compound & case & functional & remark & switching barrier [meV per formula unit] & energy of the reversed state relative to the start, with the dopants left in place [meV per formula unit] & spontaneous polarization (half the charge switched along c) [μC/cm²] \\
\hline
Al,Y-codoped polar orthorhombic (Pca2_1) Hf0.5Zr0.5O2 with Al on 3.12% and Y on 3.12% of the cation sites and compensating vacancies on 1.56% of the O sites & unstressed, one Hf15Zr15AlYO63 SQS, uniform polarization inversion, SA-type oxygen displacement across the cation planes, Pbcm structure on the path & r²SCAN & not checked against measurements & 147.4 & 0.1 & 71.7 \\